Ca3Sn2N2 (I4/mmm)
functional: HSE
remark: without scattering by electrons; metallic, and in good metals electrons carry most of the heat; the lattice part leaves out scattering by electrons, so may be too high
lattice thermal conductivity κa at room temperature (Boltzmann transport, HSE06 hybrid functional): 4.09 W/m-K
lattice thermal conductivity along the b axis at room temperature from the Boltzmann transport equation with HSE06: 4.09 W/m-K
component of the lattice thermal conductivity tensor along c at room temperature (DFT-HSE06, BTE): 2.90 W/m-K
direction-averaged LTC in the isotopically pure limit at room temperature (phonon BTE at the HSE06 level): 3.76 W/m-K
BTE-calculated κ_latt in the direction of easiest heat flow at room temperature (DFT-HSE06): 4.09 W/m-K

In1 Pd2 Te1 (P-6m2, #187)
functional: GGA-PBEsol
atomic volume: 20.1 Å^3/atom

monoclinic GaAlO3 (C2/m)
functional: r²SCAN
formation energy per atom: -2.70 eV/atom

In1 N1 Sc2 (P63/mmc, #194)
functional: Boltzmann equation in the hybrid HSE06
mean fractional phonon linewidth ⟨Γ/ω⟩ at room temperature from HSE06: 0.9 %